Calculated properties

CB electrons in RbPO2F2 (Pnma, #62) was studied in HSE06 + spin-orbit coupling, where its Seebeck coefficient S at T = 600 K and doping concentration 1e+18 cm⁻³ equals -501 μV/K, its Seebeck coefficient S at T = 600 K and doping concentration 1e+19 cm⁻³ equals -306 μV/K and its Seebeck coefficient S at T = 600 K and doping concentration 1e+20 cm⁻³ equals -129 μV/K. Electrons in orthorhombic PdS2 (Pbca) was studied in r²SCAN + spin-orbit coupling (remark: The undoped crystal's own electrons and holes change the coefficient by 10 μV/K or more up to 10¹⁹ per cm³ at 300 K, up to 10²⁰ at 600 K and up to 10²⁰ at 900 K, and the second set's often at heavier doping and lower temperature too. Those values hang on the gap, and on giving electrons and holes the same relaxation time. r2SCAN usually makes a gap too narrow. HSE06 gives these bands a gap of 0.86 eV), where its Seebeck coefficient S at room temperature and doping concentration 1e+18 cm⁻³ equals -68 μV/K, its Seebeck coefficient S at room temperature and doping concentration 1e+19 cm⁻³ equals -173 μV/K, its Seebeck coefficient S at room temperature and doping concentration 1e+20 cm⁻³ equals -174 μV/K and its Seebeck coefficient S at room temperature and doping concentration 1e+21 cm⁻³ equals -70 μV/K. MgCaBaP2 (Cmc21, #36) (calculated at 600 K) was studied in r²SCAN+rVV10, where its 50% thermal conductivity accumulation frequency equals 48 cm^-1 and its 90% thermal conductivity accumulation frequency equals 201 cm^-1. CaCl2·2H2O (Pbcn, #60) was studied in r²SCAN+rVV10, where its O–H nearest-neighbor distance equals 0.97 Å, its H–Cl nearest-neighbor distance equals 2.21 Å and its Ca–O nearest-neighbor distance equals 2.30 Å. Bi2YbO4Cl (P4/mmm, #123) was studied in hybrid DFT (HSE06), where its high-frequency dielectric constant ε_∞ equals 4.88, its refr. index equals 2.21, its birefringence Δn equals 0.131, its R (below E_g) equals 0.142 and its electronic polarizability equals 17.7 Å³ per formula unit. YbMg2Sb2 (P-3m1) was studied in HSE06 + spin-orbit coupling, where its intrinsic Seebeck coefficient at 600 K equals -275 μV/K and its intrinsic Seebeck coefficient at 900 K equals -402 μV/K. Ru3Sr2O8 (C2/m, #12) was studied in r²SCAN and HSE06, where its low-frequency dielectric constant equals 12.4. Be2La2O5 (C2/c, #15) (calculated at 600 K) was studied in DFT (r2SCAN), where its frequency at 50% cumulative lattice thermal conductivity for 100 nm grains equals 152 cm^-1 and its frequency at 90% cumulative lattice thermal conductivity for 100 nm grains equals 564 cm^-1.